Calculated properties

DFT (r2SCAN) gives trigonal BaScPd$_2$Ga$_2$ (space group P$\bar{3}$m1) an interband ε2 (0.5 eV) of 67, an interband ε2 (0.75 eV) of 35, an interband ε2 (1 eV) of 18, an interband ε2 (1.25 eV) of 19, an interband ε2 (1.5 eV) of 15 and an interband ε2 (2 eV) of 12.
r2SCAN+rVV10 predicts that rhombohedral K$_3$CrNp$_3$S$_8$ (space group R$\bar{3}$m) has a states at the Fermi level of 0.18 per eV per atom.
DFT (r2SCAN) gives orthorhombic TiW$_3$B$_4$ (space group Pmm2) an electrons per atom (filled shells, Ti 3d) of 2.9, a band centre from the Fermi level (filled shells, Ti 3d) of -3.00 eV, an electrons per atom (filled shells, W 5d) of 4.9, a band centre from the Fermi level (filled shells, W 5d) of -4.20 eV, an electrons per atom (filled shells, B 2p) of 2.6 and a band centre from the Fermi level (filled shells, B 2p) of -5.67 eV.
DFT (r2SCAN) predicts that Cs2K2IrO6 (space group C2/m) has a hole mass (along b) of 7.5 m_e and a hole mass (at 2° from a) of 21 m_e.
DFT (r2SCAN) gives cubic BaRuAl$_3$ (space group Pm$\bar{3}$m) a states at the Fermi level per eV per atom of its element (Ba 5d) of 0.80, a states at the Fermi level per eV per atom of its element (Ru 4d) of 0.46 and a states at the Fermi level per eV per atom of its element (Al 3p) of 0.18.
DFT (r2SCAN) gives Li2Mg2IrAuIn2 (space group P-4m2) an interband ε2 (0.5 eV) of 71, an interband ε2 (0.75 eV) of 44, an interband ε2 (1 eV) of 21, an interband ε2 (1.25 eV) of 14, an interband ε2 (1.5 eV) of 8.1 and an interband ε2 (2 eV) of 4.5.
DFT (r2SCAN) predicts that orthorhombic Ta$_2$MoSi$_6$ (space group C222) has a nearest neighbours (Si–Si) of 2.53 Å, a nearest neighbours (Mo–Si) of 2.56 Å and a nearest neighbours (Ta–Si) of 2.59 Å.
DFT (r2SCAN) gives Sr2Ni3PtGe4 (space group P-4m2) a states at Fermi level with spin-orbit coupling of 0.53 per eV per atom.
DFT (r2SCAN) predicts that tetragonal RuRh$_5$Pd$_2$ (space group I4/mmm) has a states at the Fermi level per eV per atom of its element (Ru 4d) of 1.57, a states at the Fermi level per eV per atom of its element (Rh 4d) of 1.15 and a states at the Fermi level per eV per atom of its element (Pd 4d) of 1.04.
DFT (r2SCAN) gives tetragonal NbVMo$_4$ (space group P4/mmm) a wavelength (dip in reflectance) of 400 nm and a reflectance (dip in reflectance) of 54 %.
DFT (r2SCAN) predicts that orthorhombic SrLaAu$_4$ (space group Immm) has a volume of 24.9 Å³/atom.
DFT (r2SCAN) gives monoclinic La$_2$RhCu$_2$ (space group C2/m) an electrons per atom (filled shells, Cu 3d) of 9.7 and a band centre from the Fermi level (filled shells, Cu 3d) of -3.04 eV.
DFT (r2SCAN) gives tetragonal CoRhGa$_2$ (space group P4/mmm) a reflectance (450 nm) of 46 %, a reflectance (550 nm) of 47 %, a reflectance (633 nm) of 48 % and a reflectance (650 nm) of 49 %.
DFT (r2SCAN) predicts that hexagonal Ti$_4$C$_3$S (space group P6$_3$/mmc) has an interband ε2 (3 eV) of 18 and an interband ε2 (5 eV) of 11.
r2SCAN+rVV10 gives orthorhombic KHg$_2$InS$_4$ (space group I222) a volume of 26.7 Å³/atom.
DFT (r2SCAN) gives orthorhombic Y$_3$Si$_2$ (space group Immm) a magnetisation of 0.075 T and a spin polarisation at Fermi level of 29 %.
DFT (r2SCAN) predicts that orthorhombic LaYRu$_2$Zn (space group Imm2) has a formation energy of -0.30 eV/atom.
DFT (r2SCAN) gives orthorhombic Cr$_3$N (space group C222$_1$) a mean Bader basin volume (Cr) of 12.2 Å³ and a mean Bader basin volume (N) of 9.4 Å³.
DFT (r2SCAN) gives La5NiAu2 (space group Pbam) a volume of 29.4 Å³/atom.
r2SCAN+rVV10 gives rhombohedral Nb$_4$WSe$_{10}$ (space group R3m) a bulk modulus of 46 GPa.
DFT (r2SCAN) predicts that rhombohedral Y$_2$Ir$_7$ (space group R$\bar{3}$m) has a states at the Fermi level per eV per atom of its element (Y 4d) of 0.26 and a states at the Fermi level per eV per atom of its element (Ir 5d) of 0.87.
DFT (r2SCAN) predicts that monoclinic Pu$_2$C$_2$Br (space group C2/c) has a sizes of spin moments (with spin-orbit coupling, Pu) of 4.09 μB.
DFT (r2SCAN) predicts that tetragonal Eu$_2$Ni$_4$GeSi$_3$ (space group P4mm) has an electrons per atom (filled shells, Ge 4s) of 1.3, a band centre from the Fermi level (filled shells, Ge 4s) of -9.12 eV, an electrons per atom (filled shells, Ge 4p) of 2.9, a band centre from the Fermi level (filled shells, Ge 4p) of -3.24 eV, an electrons per atom (filled shells, Si 3p) of 2.9 and a band centre from the Fermi level (filled shells, Si 3p) of -3.33 eV.
DFT (r2SCAN) gives Tc2Al (space group I4/mmm) a volume of 13.9 Å³/atom.
DFT (r2SCAN) predicts that tetragonal Cr$_4$Rh$_4$Ir$_5$ (space group I4/m) has a formation energy of -0.19 eV/atom.
DFT (r2SCAN) predicts that T2-phase Ta$_5$GeB$_2$ has a bulk modulus of 249 GPa.
r2SCAN+U+rVV10 gives orthorhombic CH$_7$ClCuN$_2$O$_6$ (space group Pnma) an electrons per atom (filled shells, N 2p) of 4.3, a band centre from the valence band top (filled shells, N 2p) of -5.40 eV, an electrons per atom (filled shells, H 1s) of 0.5, a band centre from the valence band top (filled shells, H 1s) of -6.46 eV, an electrons per atom (filled shells, Cl 3p) of 1.4 and a band centre from the valence band top (filled shells, Cl 3p) of -8.32 eV.
r2SCAN+rVV10 predicts that triclinic C$_5$H$_7$N$_3$OS$_2$ (space group P$\bar{1}$) has a shear modulus of 8.2 GPa, a Young's modulus of 21.0 GPa, a Poisson ratio of 0.28, a density of 1.71 g/cm³, a hydrostatic bulk modulus of 14.3 GPa and a universal anisotropy index of 3.6.
r2SCAN+rVV10 gives C6H6CuN8O4 (space group P21/c) a bulk modulus of 21 GPa.
r2SCAN+rVV10 predicts that orthorhombic NaLiTe (space group Pnma) has a mean Bader basin volume (Na) of 10.3 Å³, a mean Bader basin volume (Li) of 4.0 Å³ and a mean Bader basin volume (Te) of 58.0 Å³.
DFT (r2SCAN) gives tetragonal MgAg$_3$Al$_2$ (space group P4/mmm) a nearest neighbours (Ag–Al) of 2.73 Å and a nearest neighbours (Mg–Ag) of 2.87 Å.
DFT (r2SCAN) gives cubic Y$_4$RuIn (space group F$\bar{4}$3m) an interband ε2 (0.5 eV) of 71, an interband ε2 (0.75 eV) of 41, an interband ε2 (1 eV) of 36, an interband ε2 (1.25 eV) of 34, an interband ε2 (1.5 eV) of 24 and an interband ε2 (2 eV) of 19.